{"compound": "Cd2Zn2Se3Te", "space_group": "Cm", "system": "(010) surface, 8.4 Å film", "method": "DFT-PBEsol", "mean nearest-neighbor separation [Å]": 2.484, "geometric slab thickness excluding atomic radii [Å]": 7.544, "shortest nearest-neighbor distance [Å]": 2.380}
{"compound": "CrSi2", "space_group": "P6422", "system": "(0001) surface, 6.4 Å film", "method": "DFT-PBE", "remark": "doubtful", "vacuum work function [eV]": 4.27, "measured": "CrSi2 (P6222): work function 3.7 eV"}